DFT results

Compound, Symmetry, Functional, Average volume per atom [Å³ per atom]
Ge1 S1 Sb2 Te3, R3m, rev-vdW-DF2, 29.0
Ba2 Nb1 O6 Ti1, P4/mmm, DFT-PBEsol, 13.0